Simulation summary

We ran MS-B86bl on aluminum replacing nickel (site 2 of 2) in tetragonal Sc4CoNi3 in P4/mmm (1/12 substitution) (remark: doubtful: it includes the strain energy of another functional's geometry) and found that its substitution energy is 0.29 eV.
When tellurium replacing selenium in tetragonal CsCo2Se2 in I4/mmm (1/10 substitution) is calculated with BEEF-vdW (remark: doubtful: it includes the strain energy of another functional's geometry), the substitution energy is 0.51 eV.
When aluminum replacing mercury (site 2 of 4) in orthorhombic Hg7ZnTe8 in Amm2 (1/14 substitution) is calculated with r2SCAN+SOC (remark: doubtful: it includes the strain energy of another functional's geometry), the substitution energy is -0.03 eV.
When lead replacing indium in hexagonal Cu5In in P-62m (1/6 substitution) is calculated with HSE06, the substitution energy is 0.86 eV.
When aluminum replacing germanium in stannite copper cobalt germanium sulfide (1/4 substitution) is calculated with MACE-MPA-0+D3(BJ) (machine-learned potential) (remark: not the ground state), the substitution energy is -1.61 eV.
When antimony replacing molybdenum (site 2 of 2) in orthorhombic WTiMo2S8 in Pmm2 (1/4 substitution) is calculated with MS0 (remark: doubtful: it includes the strain energy of another functional's geometry), the substitution energy is 3.83 eV.
When Ni substituting for Co (3-fold site) in Mn2Co21B6 in Fm-3m (1 in 21) is calculated with SOGGA11 (remark: doubtful: it includes the strain energy of another functional's geometry), the substitution energy is 0.00 eV.
When indium replacing tin (site 1 of 3) in hexagonal CaNb6Sn6 in P6/mmm (1/12 substitution) is calculated with PET-OMat-S (machine-learned potential), the substitution energy is 0.50 eV.
When antimony replacing sulfur (site 2 of 3) in monoclinic Zr2S3Te in C2/m (1/18 substitution) is calculated with rev-vdW-DF2 (remark: doubtful: it includes the strain energy of another functional's geometry), the substitution energy is 2.73 eV.
When Ge substituting for Se in skippenite (Bi2Se2Te) in R-3m (1 in 14) is calculated with PET-OMAD-S+D3(BJ) (machine-learned potential), the substitution energy is 1.28 eV.
We ran r²SCAN on Mn substituting for Ta (site 2 of 2) in 6R-TaSe2 in R3m (1 in 8) (remark: doubtful: it includes the strain energy of another functional's geometry) and found that its substitution energy is 1.20 eV.
When Hf substituting for Ca in Ca2RhPt3Si4 in C222 (1 in 6) is calculated with AM05 (remark: doubtful: it includes the strain energy of another functional's geometry), the substitution energy is 0.53 eV.
We ran r²SCAN on hafnium replacing barium (20-fold site) in monoclinic BaPt3 in C2/m (1/9 substitution) and found that its substitution energy is 1.40 eV.
When aluminum replacing gallium in rhombohedral Y2Ir3Ga in R-3m (1/4 substitution) is calculated with vdW-DF-cx (remark: doubtful: it includes the strain energy of another functional's geometry), the substitution energy is -0.44 eV.
When nickel replacing iron in tetragonal FeAuZn in P4/nmm (1/8 substitution) is calculated with r²SCAN, the substitution energy is -0.23 eV.
When cadmium replacing scandium in tetragonal MgY2ScC in P4/mmm (1/6 substitution) is calculated with MACE-MPA-0 (machine-learned potential), the substitution energy is 0.78 eV.
We ran TM on zirconium replacing tantalum (site 1 of 2) in triclinic Bi4Ta2O11 in P-1 (1/4 substitution) (remark: doubtful: it includes the strain energy of another functional's geometry) and found that its substitution energy is 0.24 eV.
When gallium replacing boron in hexagonal CaPt3B in P-6m2 (1/6 substitution) is calculated with LDA (remark: doubtful: it includes the strain energy of another functional's geometry), the substitution energy is 0.10 eV.
We ran r²SCAN on germanium replacing gallium in trigonal Zr6CuGa2 in P31m (1/12 substitution) and found that its substitution energy is -0.70 eV.
We ran HSE06 on tantalum replacing zirconium in triclinic Zr2WTiTe8 in P-1 (1/6 substitution) (remark: doubtful: it includes the strain energy of another functional's geometry) and found that its substitution energy is 1.33 eV.
When In substituting for Mg in MgYCu in Pbcm (1 in 8) is calculated with MACE-MPA-0 (machine-learned potential), the substitution energy is -0.70 eV.
We ran r²SCAN on Ga substituting for Ge in LaCu3Ge2 in P63/mmc (1 in 12) and found that its substitution energy is 0.04 eV.
We ran HSE06 on arsenic replacing oxygen (site 3 of 3) in monoclinic Ba2WO3F4 in Cc (1/12 substitution) and found that its substitution energy is 6.99 eV.
When V substituting for Ge in α-PbO2-type GeO2 in Pbcn (1 in 8) is calculated with WC (remark: doubtful: it includes the strain energy of another functional's geometry), the substitution energy is -2.52 eV.
We ran r2SCAN+D3(BJ) on aluminum replacing nickel in hexagonal Ni2PTe2 in P63/mmc (1/12 substitution) (remark: doubtful) and found that its substitution energy is -0.17 eV.
When strontium replacing calcium in orthorhombic CaAuIn2 in Cmcm (1/8 substitution) is calculated with MS0 (remark: doubtful: it includes the strain energy of another functional's geometry), the substitution energy is 0.09 eV.
When silicon replacing carbon (next to 2 Ta and 4 Ti) in tetragonal TaTi4C5 in I4/m (1/15 substitution) is calculated with r²SCAN, the substitution energy is 3.91 eV.
We ran r²SCAN on gallium replacing thallium in tetragonal AgCuTl2Cl6 in I4/mmm (1/8 substitution) (remark: doubtful: the cell's symmetry or starting geometry may have kept it from a lower structure) and found that its substitution energy is 1.30 eV.
We ran vdW-DF2 on Pb substituting for Mo (site 2 of 2) in MoN in P63/mmc (1 in 16) (remark: doubtful: it includes the strain energy of another functional's geometry) and found that its substitution energy is 6.30 eV.
We ran r²SCAN on gallium replacing germanium in monoclinic ZnInGeN3 in P21 (1/6 substitution) and found that its substitution energy is 1.20 eV.
We ran r²SCAN on tantalum replacing hafnium (site 2 of 2) in rhombohedral HfAs in R3m (1/14 substitution) and found that its substitution energy is 1.69 eV.
We ran r2SCAN+D3(BJ)-ATM+SOC on calcium replacing yttrium in tetragonal Mg2YPd3 in P4/mmm (1/4 substitution) and found that its substitution energy is 0.44 eV.